Calculated properties

indium aluminum arsenide InAl$_{2}$As$_{3}$ (No. 9), (010)-oriented surface, 18.5 Å thick film by r²SCAN+D4 -> ionization potential 5.43 eV
La-Y compound La$_{3}$Y$_{2}$ (No. 166) by r²SCAN+SOC -> formation energy 0.02 eV/atom
VCo2Ga3 (P4/mmm), (110) surface, 3.9 Å film by PBEsol (remark: doubtful: the average over energy may be far from the value at the Fermi level itself, and can even change the other way) -> density of states within about 0.2 eV of the Fermi level 0.911 states/eV per atom
NaLiH$_{6}$Si$_{4}$O$_{12}$ (No. 9) by r²SCAN+D3(BJ) (remark: doubtful) -> hole mass (harmonic mean over directions) 9.223 m_e
La$_{8}$SiGe$_{5}$ (No. 82), $\mathrm{N_{i}}^{×}$, vs. pure elements, 28 atoms/cell by HSE06 (remark: doubtful: it includes the strain energy of another functional's geometry) -> formation energy -0.80 eV
titanium niobium molybdenum carbide Ti$_{2}$NbMoC$_{4}$ (No. 166), (11$\bar{2}$0)-oriented surface, 7.7 Å thick film by r2SCAN -> density of states within about 0.2 eV of the Fermi level 0.407 states/eV per atom
MgRh2Zn2 (P4/mbm) by PBEsol -> formation energy -0.36 eV/atom
silver chromium oxide Ag$_{2}$CrO$_{2}$ (No. 164), (10$\bar{1}$0)-oriented surface, 7.6 Å thick film by PBEsol+DMFT -> calculated band gap 0.00 eV
yttrium tantalum platinum germanide Y$_{2}$TaPt$_{4}$Ge$_{3}$ (No. 21), $\mathrm{Au_{Pt}}$ (site 3 of 3), 1 of 12 replaced by r2SCAN -> lattice constant a 5.872 Å, lattice constant b 5.898 Å, lattice constant c 10.86 Å, mean distance from the doped site to its 5 nearest neighbours 2.603 Å, change in volume per atom 0.546 %
Co-Ni-Ga compound Co$_{5}$Ni$_{2}$Ga (No. 38), $\mathrm{Ni_{Co}}^{×}$ (site 1 of 3), 32 atoms/cell by SOGGA11 -> density of states within about 0.4 eV of the Fermi level 1.206 states/eV per atom, spin polarisation near the Fermi level -51.42 %, net spin moment of the cell 31.73 μB, largest spin moment on one atom 1.588 μB
scandium oxide fluoride (No. 62), $\mathrm{P_{O}}$, 1 of 16 replaced by r2SCAN -> substitution energy 8.96 eV
Sr$_{3}$CoC$_{3}$PN$_{2}$ (No. 6) by HSE06 -> mean distance from N to its nearest neighbour 1.222 Å, mean distance from P to its nearest neighbour 1.693 Å
Y-Pd-Ga compound Y$_{2}$PdGa (No. 225), $\mathrm{Vac_{Pd}}^{×}$, 32 atoms/cell by r2SCAN -> mean outward shift of the defect site's first shell of neighbours 0.000 Å, largest shift of a host atom 0.051 Å
Co-Cu compound CoCu$_{2}$ (No. 10), (001)-oriented surface, 6.2 Å thick film by r2SCAN -> surface energy 1.94 J/m2
Ru-Cu-Al compound RuCuAl (No. 216) by N12 -> calculated gap between filled and empty levels 0.053 eV
La-Y-Sc compound La$_{2}$YSc (No. 8), $\mathrm{Vac_{Sc}}^{×}$, 36 atoms/cell by HSE06 -> density of states within about 0.4 eV of the Fermi level 1.137 states/eV per atom
lithium hexafluorotitanate (No. 162), $\mathrm{O_{F}}$, 2.78% O doping by PBEsol -> net spin moment of the cell 1 μB, largest spin moment on one atom 0.788 μB
hafnium aluminum phosphide Hf$_{4}$AlP (No. 97), (100)-oriented surface, 16.3 Å thick film by r²SCAN+SOC -> density of states within about 0.2 eV of the Fermi level 0.469 states/eV per atom
radium strontium cadmium antimonide RaSrCdSb$_{2}$ (No. 36), (110)-oriented surface, 9.4 Å thick film by HSE06 -> ionization potential 3.27 eV
magnesium zinc sulfide MgZnS$_{2}$ (No. 115), $\mathrm{He_{i}}^{×}$, 32-atom supercell at +1.5% (001) epitaxial strain by PBEsol -> calculated widest gap near the Fermi level 2.477 eV, calculated gap between filled and empty levels 2.477 eV
caesium tribromide (No. 62), (010)-oriented surface, 13.1 Å thick film by HSE06 -> calculated band gap 3.46 eV
InGaAs2 (Cmmm) by LDA -> volume 26.1 Å³/atom
RbNaS (P4/nmm), (100) surface, 7.0 Å film by HSE06 -> electron affinity 1.69 eV
Ir-Co-Zn compound Ir$_{2}$CoZn, slab model of the (110) surface, ≈8-Å-thick layer by HSE06 (remark: doubtful) -> work function 4.89 eV